MgZr$_{2}$SnO$_{6}$ in P2$_{1}$/c
functional: r2SCAN+rVV10
calculated density: 5.35 g cm⁻³
energy relative to competing phases: 70 meV per atom
energy of cohesion: 6.54 eV atom⁻¹

SrPdIn$_{4}$ in Cmcm
functional: r2SCAN
calculated E$_{gap}$: 0.00 eV

CaMo3P in I4/mmm
functional: r2SCAN
E$_{form}$: -0.25 eV atom⁻¹

Sr$_{2}$Ge$_{3}$ in C2/m
functional: r2SCAN
E$_{form}$: -0.61 eV atom⁻¹